At the SevenNet-0 (machine-learned potential) level, Ti<sub>3</sub>CN<sub>2</sub>(10-10) surface [P-3m1, trigonal] (7.9 Å slab) shows a surface energy of 2.76 J/m².
At the DFT-PBE level, WTa(010) surface [Cmmm, orthorhombic] (13.9 Å slab) shows a surface energy of 2.74 J/m².
According to DFT (LDA), Cu3Au-type Zn<sub>3</sub>Ti(111) surface (6.7 Å slab) (remark: doubtful: it includes the strain energy of another functional's geometry) has a surface energy of 1.81 J/m².
At the rigid-ion Morse (force field) level, the (010) surface of monoclinic ZrO2 [P21/c] (5.2 Å film) shows a surface energy of 3.77 J/m². Measurements on ZrO2 (monoclinic, P21/c) find a mean surface energy of 3.4 J/m² (surface enthalpy, anhydrous surface, averaged over facets, calorimetry on nanoparticles).
According to MACE-MPA-0 (machine-learned potential), the (11-20) surface of Zr3MoN4 [P-6m2] (4.7 Å film) has a surface energy of 1.88 J/m².
According to SevenNet-l3i5 (machine-learned potential), the (001) surface of Ruddlesden-Popper Ba2PbO4 [I4/mmm] (19.9 Å film) has a surface energy of 0.50 J/m².
At the DFT (LDA) level, the (010) surface of Mg2CdZn2Te5 [Imm2] (4.4 Å film) (remark: doubtful: it includes the strain energy of another functional's geometry) shows a surface energy of 0.38 J/m².
According to DFT (LDA), C40 tungsten disilicide(11-20) surface (9.9 Å slab) (remark: doubtful: it includes the strain energy of another functional's geometry) has a surface energy of 2.37 J/m².
At the DFT-r2SCAN level, NbCrC<sub>2</sub>(11-20) surface [P-6m2, hexagonal] (5.8 Å slab) (remark: doubtful) shows a surface energy of 2.76 J/m².
At the revTPSS level, the (11-20) surface of ferroelectric LiNbO3 [R3c] (10.3 Å film) (remark: doubtful: it includes the strain energy of another functional's geometry) shows a surface energy of 1.01 J/m².
According to DFT-r2SCAN, the (100) surface of Mo2CSi [Pmn21] (8.9 Å film) has a surface energy of 2.68 J/m².
At the DFT (LDA) level, the (100) facet of Z phase (CrNbN) (7.5 Å slab) (remark: doubtful: it includes the strain energy of another functional's geometry) shows a surface energy of 3.57 J/m².
According to PET-OMat-S (machine-learned potential), NiLiSSe(11-20) surface [P3m1, trigonal] (3.5 Å slab) has a surface energy of 0.31 J/m².
At the MACE-MPA-0 (machine-learned potential) level, IrRu(001) surface [Pmmn, orthorhombic] (9.5 Å slab) shows a surface energy of 3.53 J/m².
According to PET-MAD-S 1.6 (machine-learned potential), fluorite-type lead(II) fluoride(111) surface (13.8 Å slab) has a surface energy of 0.28 J/m².
At the PET-MAD-S 1.6 (machine-learned potential) level, NbTaAsP(100) surface [Imm2, orthorhombic] (10.1 Å slab) shows a surface energy of 2.50 J/m².